Calculated properties

Calculations on the (10-14) facet of dititanium carbide (Ti2C) (R-3m, #166) (top layer Ti2C, then Ti2C) with DFT (r2SCAN) yield a shift of the outer C atoms toward the vacuum, relative to the slab midplane of 0.07 Å. With DFT (r2SCAN), we obtain for the (10-10) surface of SrPdAs (P63/mmc) (ending in half a plane of Sr over PdAs) a mean tensile surface stress (τ11 + τ22)/2 of -0.1 N/m. With r2SCAN with HSE06 band edges, we obtain for Si_i in β-trisilicon tetranitride (remark: further charges may be stable) a trap level Et − Ev (1−/2−) of 4.68 eV, a trap depth Ec − Et (1−/2−) of 1.09 eV, a trap level Et − Ev (2−/3−) of 5.36 eV, a trap depth Ec − Et (2−/3−) of 0.41 eV, a trap level Et − Ev (3−/4−) of 5.55 eV and a trap depth Ec − Et (3−/4−) of 0.22 eV. With hybrid DFT (HSE06), we obtain for Ru diffusing interstitially in strontium titanium trioxide (SrTiO3) (I4/mcm, #140) (tetragonal, singly positive, unpaired electrons: 1) (remark: The search reached its limit of time before it had tried every likely hop, so a lower path is likelier than usual; The lowest form's or the saddle's largest moves, in the smaller cell and then in HSE06, add up to over 0.8 Å, so HSE06's value is less sure) an energy barrier for three-dimensional migration of 2.12 eV. With r2SCAN+rVV10 with HSE06 band edges, we obtain for H_i in AgIn2AsS2 (I-4m2, #119) (in the growth that favours it most) a ΔEf(q = +1) with the Fermi energy at the VBM of 0.52 eV, a ΔEf(q = 0) with the Fermi energy at the VBM of 1.30 eV and a ΔEf(q = -1) with the Fermi energy at the VBM of 2.81 eV. Calculations on BiCuPdS3(010) surface (P212121, #19) (top layer BiCuPdS3, then BiCuPdS3, pattern: 2 of 2 that end so, from the bulk band edges) with DFT (r2SCAN) yield an ionization potential of 5.35 eV. Calculations on v_Er in PrErH2Cl4 (P-6m2, #187) with hybrid DFT (HSE06) (remark: further charges may be stable; 4f levels left out) yield a trap level Et − Ev (1+/1−) of 2.43 eV and a trap depth Ec − Et (1+/1−) of 2.57 eV. With r2SCAN with HSE06 band edges, we obtain for v_P in AgPS (Pnma, #62) (in the growth that favours it most) a formation energy (EF = Eg/2) of 1.15 eV.